Simulation summary

Calculations on a hydroxyl's O at interstitial H (charge +1) in amorphous indium-zinc oxide (1:2 In:Zn) with LAK ΔSCF on r2SCAN geometries (remark: a learned potential made the glass; some sites aren't minima in HSE06; some sites include a lasting rearrangement of the glass) yield a 1σ spread of the O 1s core-level binding-energy shift over 27 sites of 0.42 eV. Calculations on Sn on As's site in zinc-blende GaAs in F-43m (net spin 1 μB at charge 0 and 0 μB at charge -1) with r2SCAN (remark: depends on the cell's size; such values missed their lab check) yield an energy released on relaxing charge state 0 from the equilibrium geometry of charge state -1 to its own of 0.06 eV, a HR factor, q = 0, starting at the q = -1 geometry of 3.3, an effective phonon frequency ħΩ for charge state 0 in the 0/-1 configuration coordinate diagram of 14 meV, an energy released on relaxing charge state -1 from the equilibrium geometry of charge state 0 to its own of 0.08 eV, a HR factor, q = -1, starting at the q = 0 geometry of 4.0 and an effective phonon frequency ħΩ for charge state -1 in the 0/-1 configuration coordinate diagram of 19 meV. Calculations on a titanium-on-hafnium substitution next to a silicon-on-hafnium substitution (TiHf–SiHf) in monoclinic HfO2 in P2_1/c, no. 14 (charge -1, spin 1/2, about C1 symmetry, nucleus: O with 1 Ti at 2.12 Å and 3 Hf at 2.13 to 2.21 Å, 2.12 Å from the atom with the most spin) with r2SCAN on HSE06 geometries yield a CQ(¹⁷O) of -0.80 MHz and a local spin population from Voronoi analysis of 0.017 electrons. With r2SCAN on r2SCAN+rVV10 geometries, we obtain for a surface Ag atom (bonded to 9 Ag, and to O of the adsorbate; level with the adsorbate-free surface's top heavy atom) beside the adsorbed product of the step MoO2Cl2 → MoO2Cl* + Cl* on clean Ag(111) surface (surface concentration Γ = 0.87 nm⁻²) (remark: the product may have lower forms) a ground-state q_Bader(Ag) of 0.08 e and a net Bader charge of the core-ionized silver atom, core-hole charge included of 0.51 e. With ωB97M(2) with measured sublimation enthalpies and rev-vdW-DF2's formation energy of the solid, we obtain for the reaction 2 Ni(Me-amd)2(g) + 3 SiH2I2(g) → Ni2Si(s) + 2 SiI3N(C(CH3)(NCH3))(CH3)(g) + 2 HMe-amd(g) + 2 H2(g) (HMe-amd: N,N'-dimethylacetamidine, Me-amd: N,N'-dimethylacetamidinate) (remark: the same calculation in ωB97M-V missed its lab check) an enthalpy change of the reaction at 298 K of -4.60 eV. Calculations on B on Ge's site next to a vacancy of Ge in diamond-cubic Ge in Fd-3m (net spin 1 μB at charge -2 and 0 μB at charge -3) with HISS (remark: the pair isn't bound at some charges) yield a configuration-coordinate difference ΔQ between the q = -2 and q = -3 equilibrium geometries of 2.83 amu^½ Å and a max. atomic displacement, -2/-3 of 0.21 Å. Calculations on an O vacancy near the interface of SiO2 on the polar faces of 4H-SiC (5.2 Å into the amorphous SiO2 from interface 1, the Si face, (0001), of 4H-SiC against SiO2, total charge +1, reaction: Si-H-Si → Si-Si + H on a nearby anion) with r2SCAN (remark: one path at one site in one model; the products have a lower arrangement; not checked against measurements) yield an ETS − EFS of 1.40 eV and a total-energy change from initial to final state of 1.07 eV. Calculations on a surface Ta atom (bonded to H and 10 Ta, and to C and Si of the adsorbate; 0.2 Å above the adsorbate-free surface's top heavy atom) beside reacted SiHMe3 (split into C3H9Si (on Ta) and H (on Ta)) on clean Ta(110) surface (surface concentration Γ = 0.81 nm⁻²) with r2SCAN+rVV10 (remark: other products may be lower) yield a Ta–H bond length of 2.17 Å, a Ta-Ta bond length (min) of 2.82 Å, a d_max(Ta–Ta) of 3.35 Å, a d(Ta–C_ads) of 2.66 Å and a d(Ta–Si_ads) of 2.78 Å. Calculations on InAs (F-43m) at a substitutional Ca doping level of 5.6×10²⁰ cm⁻³ (In-site dopant fraction x = 3.12%) (periodic impurities in the neutral charge state, lattice vectors from r2SCAN+rVV10 before doping) with r2SCAN (remark: the same calculation in HSE06 missed its lab check) yield a SOC correction to m*_opt for the undoped host with rigid bands filled to the same hole density of 24 %. With HSE06, we obtain for interstitial O in MgO in Fm-3m (net spin 1 μB at charge +1 and 0 μB at charge 0) (remark: from an extrapolated curve; such barriers missed their lab check, and real ones can be far lower) a classical thermal barrier for hole capture from the 1D configuration-coordinate model, starting charge state 0 of 0.08 eV and a Marcus barrier height for hole trapping at the defect with charge 0 of 0.10 eV. With ωB97X-D3(BJ), we obtain for an intermediate of the gas-phase ligand exchange Ni(CH3)Cl + Al(CH3)3 → Ni(CH3)2 + Al(CH3)2Cl (triplet, with both the old and the new bonds) an entropy change from the isolated reactants at 298 K and 1 bar of -185.3 J/(mol K), a Ni–Al bond length (additional bond between the reactants) of 2.38 Å, a Mayer bond order for the additional inter-reactant Ni-Al bond of 0.22, a Ni–C bond length (additional bond between the reactants) of 2.32 Å, a Mayer bond order for the additional inter-reactant Ni-C bond of 0.35 and a Hirshfeld charge of the first reactant fragment of -0.04 e. Calculations on an O atom (bonded to 2 In and 1 Ga; 3.21 Å from the defect) at an O vacancy holding two H (charge +2; as one H on metal and a hydroxyl; the missing O was bonded to 2 In and 2 Zn; nearest metals In at 2.1 Å, In at 2.1 Å, Zn at 2.2 Å, Zn at 2.5 Å and Ga at 3.4 Å) in a-InGaZnO4 (cooling rate 3 K/ps) with r2SCAN (remark: such values missed their lab check; a learned potential made the glass) yield a ¹⁷O quadrupolar coupling constant C_Q of 3.82 MHz and an electric field gradient asymmetry parameter of 0.14. Calculations on arsenic diffusing interstitially in rhombohedral perovskite LaAlO3 (path: the lowest for long-range travel, charge -1) with HSE06 (remark: rough, as the host's stress is far from linear; depends on the cell's size; a rival form or path lies close; not checked against measurements) yield a pressure derivative of the migration barrier, dE_m/dP of 7.9 Å^3, a ∂Em/∂ε_biax in the (001) plane, tensile strain positive of -102 meV/%, a min. dE_m/dε over orientations (uniaxial stress ∥ [100], tensile ε > 0) of -150 meV/% and a maximum strain derivative of the migration barrier over orientations, uniaxial stress along [100] (tensile strain positive) of 42 meV/%. Calculations on an In atom (bonded to 6 O; 3.36 Å from the defect) at an O vacancy holding two H (charge +2; as one H on metal and a hydroxyl; the missing O was bonded to 1 In and 2 Ga; nearest metals Ga at 1.9 Å, Ga at 2.2 Å, In at 2.8 Å, In at 3.4 Å and In at 3.5 Å) in amorphous In-Ga-Zn oxide (In:Ga:Zn = 3:1:1) with HSE06 on r2SCAN geometries (remark: such values missed their lab check, which had only other elements; a learned potential made the glass) yield a C_Q(¹¹⁵In) of 165 MHz. Calculations on an O atom (bonded to 4 Ga; 3.44 Å from the defect) at interstitial H (charge +1; as a hydroxyl; nearest metals Ga at 2.4 Å, Ga at 2.5 Å, In at 3.0 Å, Ga at 3.2 Å and Ga at 3.3 Å) in amorphous In-Ga oxide (In:Ga = 1:2) with r2SCAN (remark: such values missed their lab check; a learned potential made the glass; includes a lasting rearrangement of the glass) yield a ¹⁷O quadrupolar coupling constant C_Q of 3.05 MHz and an electric field gradient asymmetry parameter of 0.41. With HSE06, we obtain for a fluorine-on-oxygen substitution next to an aluminum-on-zirconium substitution (FO–AlZr) in ordered Hf0.5Zr0.5O2 in Pc, no. 7 (ordered alloy, lowest-energy configuration for each charge state) (remark: the supercell may bias an open shell's anisotropy; not checked against measurements) a minimum principal component of the elastic dipole tensor, charge state -1, Fermi level at the valence band maximum (positive for expansion) of -4.8 eV, a middle principal elastic dipole moment at charge -1, Fermi level at VBM (sign convention: positive expands the crystal) of 0.5 eV and a P_max(q = -1, EF = E_VBM), largest eigenvalue of the elastic dipole tensor (positive = expansion) of 5.0 eV. Calculations on a manganese-on-silicon substitution (MnSi) in orthorhombic Si2N2O in Cmc2_1, no. 36 (total magnetic moment 2 μB for q = +1 and 3 μB for q = 0) with HSE06 (remark: such barriers missed their lab check, and real ones can be far lower) yield a classical thermal barrier for hole capture from the 1D configuration-coordinate model, starting charge state 0 of 0.00 eV and a Marcus barrier height for hole trapping at the defect with charge 0 of 0.00 eV. Calculations on the reaction SiCl* + H* → HCl* + Si* on Co/Si-terminated CoSi2(110) with r2SCAN+rVV10//rev-vdW-DF2 (remark: the same calculation in rev-vdW-DF2 missed its lab check) yield an energy barrier measured from the isolated adsorbed reactants of 2.19 eV. Calculations on an O atom (bonded to 2 In and 2 Zn; 3.42 Å from the defect) at interstitial H (charge +1; as a hydroxyl; nearest metals Zn at 2.4 Å, In at 2.8 Å, In at 2.8 Å, In at 2.9 Å and In at 3.2 Å) in amorphous indium-zinc oxide (2:1 In:Zn) with HSE06 on r2SCAN geometries (remark: such values missed their lab check; a learned potential made the glass) yield a ¹⁷O quadrupolar coupling constant C_Q of -2.17 MHz. With r2SCAN, we obtain for an In atom (bonded to 6 O; 3.56 Å from the defect) at an O vacancy (charge +2; the missing O was bonded to 3 In; nearest metals In at 2.0 Å, In at 2.1 Å, In at 2.2 Å, In at 3.4 Å and In at 3.6 Å) in amorphous In2O3 (remark: such values missed their lab check, which had only other elements; a learned potential made the glass) a C_Q(¹¹⁵In) of -154 MHz and an electric field gradient asymmetry parameter of 0.86. With rev-vdW-DF2, we obtain for the band of the symmetric Mo-S stretch of SH bonded to three Mo (one mode per cell) at the reacting site after the step H2S → SH* + H* (H2S dissociates at a bond to H) on Mo(110) with a (2×1) half-layer of O in threefold hollows (slab model with a cell area of 1.1 nm²) (remark: such values missed their lab check in r2SCAN+rVV10; the product may have lower forms) a ν̃_harm of 300 1/cm. With HSE06 + transition-state theory with r2SCAN prefactors, we obtain for an O vacancy with two H inside, in amorphous InGaZnO (cation ratio In:Ga:Zn = 1:1:2) (site average) (remark: a learned potential made the glass; not checked against measurements; in r2SCAN it would probably ionise first at some sites) a log10(Γ/s⁻¹) of the minimum-barrier 2 H(metal) → H2 transition, q = 0, T = 100 °C of -2.1, a log10(Γ/s⁻¹) of the minimum-barrier 2 H(metal) → H2 transition, q = 0, T = 250 °C of 2.4 and a log10(Γ/s⁻¹) of the minimum-barrier 2 H(metal) → H2 transition, q = 0, T = 400 °C of 4.9. With ωB97M-V/SMD//B3LYP-D4, we obtain for Si–Si oxidation by HO2⁻(aq) in silicon modeled as the SiH(SiH3)2-SiH3 cluster (6 additional explicit water molecules, 1 M etchant, stepwise oxidation) (remark: this method missed its lab check) a gas-phase electronic contribution to the activation free energy at 25 °C of -76.5 kJ/mol, a continuum solvation contribution to the Gibbs energy of activation at 25 °C of 75.8 kJ/mol, a ZPE part of the Gibbs barrier (25 °C) of 9.4 kJ/mol, a thermal enthalpy term ΔH‡_therm of the Gibbs energy of activation at 25 °C of 1.5 kJ/mol and an entropy correction (-TΔS) to the Gibbs activation energy at 25 °C of 50.6 kJ/mol. With r2SCAN+rVV10, we obtain for the reaction Hf(Me2amd)2* + 2 F* → Hf vacancy + HfF2(Me2amd)2(g) (Me2amd = N,N'-dimethylacetamidinate) at a top Hf atom (originally bonded to 6 F) on (-111) surface of HfF4 (in-plane supercell area: 1.78 nm2) (remark: not checked against measurements) a desorption energy of the volatile etch product of 4.21 eV.